## Y3RhIr2Zn2In in Amm2
r2SCAN results
orbital-resolved DOS at EF for Y 4d (eV⁻¹ per Y atom): 0.68
orbital-resolved DOS at EF for Rh 4d (eV⁻¹ per Rh atom): 0.39
orbital-resolved DOS at EF for Ir 5d (eV⁻¹ per Ir atom): 0.40
orbital-resolved DOS at EF for Zn 3d (eV⁻¹ per Zn atom): 0.012
orbital-resolved DOS at EF for In 5s (eV⁻¹ per In atom): 0.083
orbital-resolved DOS at EF for In 5p (eV⁻¹ per In atom): 0.59

## NaLi3Rh2O6 in C2/m
r2SCAN results
volume per atom: 10 A^3/atom

## Hf₂Rh₃Pt₃ in Pmmm
r2SCAN results
bare Drude plasma energy: 4.90 eV
smallest eigenvalue of the unscreened plasma frequency tensor: 4.49 eV
lowest plasmon excitation energy: 9.79 eV
solar absorptivity of the opaque material: 45 %
visible transmittance T_vis at a film thickness of 10 nm: 22 %
hyperbolic spectral bandwidth Δ(ħω): 0.00 eV

## CoNi in Pmmn
r2SCAN results
L*: 87
a* coordinate in CIELAB color space: -1
CIE 1976 b* coordinate: 2
metric chroma C*ab: 2

## Sc₈TiGa₂ in C2/m
r2SCAN results
mean net atomic charge of Sc from Bader analysis: 0.90 e
mean net atomic charge of Ti from Bader analysis: -2.01 e
mean net atomic charge of Ga from Bader analysis: -2.30 e

## ScRhBi₂ in P4/nmm
r2SCAN results
net magnetization: 0.0 μB/atom

## MgAg₂Au₉ in P4/mmm
r2SCAN results
volume per atom: 17 A^3/atom

## ZrAgIn in P-6m2
r2SCAN results
modulus of rigidity (G): 54.3 GPa
elastic modulus (E): 138 GPa
Poisson coefficient: 0.27
density ρ: 8.42 g/cm³
bulk modulus B: 101 GPa
AU: 0.07

## CsRbTeF₆ in P3
r2SCAN results
effective hole mass parallel to the ab plane: 8.2 m0
effective mass of holes in the c direction: 16 m0

## La6Zn5In in Cmmm
r2SCAN results
ε′(633 nm): -4.1
ε″(633 nm): 21

## ScRh₂Sb in Fm3̄m
r2SCAN results
L*: 70
a* coordinate in CIELAB color space: 4
CIE 1976 b* coordinate: -10
metric chroma C*ab: 11

## Ca₃Y₂ScTe₆ in C2/m
r²SCAN+rVV10 results
imaginary part of the interband dielectric function at 0.5 eV: 2.1
imaginary part of the interband dielectric function at 0.75 eV: 1.2
imaginary part of the interband dielectric function at 1 eV: 7.2
imaginary part of the interband dielectric function at 1.25 eV: 4.0
imaginary part of the interband dielectric function at 1.5 eV: 2.5
imaginary part of the interband dielectric function at 2 eV: 1.7